Calculated properties

C2CrTa in R-3m, Mn_Cr center, 14.3% Mn-doped / GGA-PBEsol / D(E) averaged from about 0.4 eV below to about 0.4 eV above E_F 0.547 states/eV per atom / spin polarization near E_F 27.84 % / total spin moment m_s of the cell 11.15 μ_B / maximum site-projected spin moment 1.932 μ_B
CuNiSn6 in R-3, Pd_Ni center, 1 out of 4 / HSE / D(E) averaged from about 0.4 eV below to about 0.4 eV above E_F 0.370 states/eV per atom